Simulation summary

We ran DFT (r2SCAN) on Fe16InGa (space group C2/m) (remark: doubtful) and found that its mean atomic volume is 12 A^3/atom.
When neutral copper on the magnesium site in Mg3Y3Au2Cu (space group P31m) (27-atom simulation cell) is calculated with SOGGA11, the density of states within about 0.4 eV of the Fermi energy is 0.789 states/eV per atom.
When a 2D slab of α-ZrNCl (1-layer slab) is calculated with TM, the directional harmonic mean hole mass ⟨1/m_h*⟩⁻¹ is 0.470 mₑ.
We ran DFT (r2SCAN) on a neutral vacancy on the indium sublattice (site 1 of 2) in InGa2PAs2 (space group P3m1) (36-atom simulation cell) (remark: doubtful) and found that its total spin magnetic moment of the cell is 0.255 μ_B and its largest local spin magnetic moment μ_spin is 0.056 μ_B.
When Mg5CdSSe5 (space group P31m) is calculated with SevenNet-0 (machine-learned potential), the formation enthalpy is -1.2 eV atom⁻¹.
We ran hybrid DFT (HSE06) on In2Ga3Al3As8 (space group R3m) (remark: doubtful: it includes the strain energy of another functional's geometry) and found that its formation enthalpy is -0.5 eV atom⁻¹.
When Be substituting for Co in hcp Co (space group P63/mmc) (1 in 36) is calculated with DFT (r2SCAN), the density of states within about 0.4 eV of the Fermi energy is 0.840 states/eV per atom, the DOS spin polarization near E_F is -66.00 % and the largest local spin magnetic moment μ_spin is 1.843 μ_B.
When germanium replacing aluminum in Sc6Al2CN (space group I4/mmm) (1/6 substitution) is calculated with DFT-PBEsol, the density of states within about 0.4 eV of the Fermi energy is 0.378 states/eV per atom.
We ran rVV10 on molybdenum replacing germanium in GeBi4Te7 (space group P-3m1) (1/4 substitution) and found that its ΔE_sub is 1.7 eV.
We ran PET-OMat-S (machine-learned potential) on a (100)-oriented Fe2Pd3Ni surface (space group C2/m) (3.9 Å slab) and found that its surface energy per unit area is 1.8 J/m2.
When Mo6C2AsP (space group Amm2) is calculated with TM, the density of states within about 0.4 eV of the Fermi energy is 0.709 states/eV per atom.
We ran DFT (r2SCAN) on Ru2Ir (space group P-3m1) and found that its density of states within about 0.2 eV of the Fermi energy is 0.823 states/eV per atom.
We ran r2SCAN+D3(BJ)-ATM on Ir substituting for Nb (site 2 of 2) in NbSe2 (space group P63/mmc) (1 in 12) (remark: doubtful) and found that its ΔE_sub is 2.2 eV.
When Sb substituting for S (site 2 of 2) in Sc3InS6 (space group R3) (1 in 24) is calculated with hybrid DFT (HSE06), the a-axis lattice constant is 6.535 Å, the c is 17.60 Å, the average distance from the impurity site to the 4 nearest atoms is 2.852 Å and the per-atom volume change ΔV/V_0 is 1.876 %.
When a (101)-oriented Ti5MnRh4 surface (space group P4/mmm) (8.7 Å slab) is calculated with DFT-PBEsol, the ⟨d_NN⟩ is 2.504 Å, the film thickness measured between the outermost atomic centers is 7.988 Å and the minimum atomic pair distance r_min is 2.288 Å.
When a neutral vacancy on the rhodium sublattice in CaMg8Rh4 (space group C2/m) (26-atom simulation cell) is calculated with HSEsol, the density of states within about 0.4 eV of the Fermi energy is 0.340 states/eV per atom.
When BaSrPd2Zn2 (space group P-3m1) is calculated with HSEsol, the density of states within about 0.4 eV of the Fermi energy is 0.341 states/eV per atom.
When a (10-11)-oriented Cr2Pd2C surface (space group R-3m) (7.2 Å slab) is calculated with HSEsol (remark: doubtful), the WF is 4.5 eV.
We ran optB88-vdW on a neutral vacancy on the sulfur sublattice (site 1 of 4) in Sn3PtS4Se4 (space group Pm) (pure-element reservoirs, 24-atom supercell) (remark: doubtful: it includes the strain energy of another functional's geometry) and found that its defect formation energy is 1.4 eV.
We ran BEEF-vdW on a neutral vacancy on the phosphorus sublattice (next to 1 P) in InGaP2 (space group R-3m) (pure-element reservoirs, 32-atom supercell) and found that its defect formation energy is 1.0 eV.
We ran r2SCAN+SOC on Au substituting for Sn in RuSn2 (space group I4/mcm) (1 in 16) and found that its density of states within about 0.4 eV of the Fermi energy is 0.615 states/eV per atom.
When cadmium replacing gallium in Ca5PdGa2 (space group Fmmm) (1/8 substitution) is calculated with OFR2 (remark: doubtful: it includes the strain energy of another functional's geometry), the ΔE_sub is 0.6 eV.
When a (100)-oriented orthorhombic perovskite ScAlO3 surface (10.4 Å slab) is calculated with r2SCAN+D3(BJ), the calculated bandgap energy is 3.8 eV.
We ran hybrid DFT (HSE06) on a (11-20)-oriented Ti2Fe3Sb2 surface (space group R3m) (10.4 Å slab) (remark: doubtful: it includes the strain energy of another functional's geometry) and found that its surface energy per unit area is 2.1 J/m2.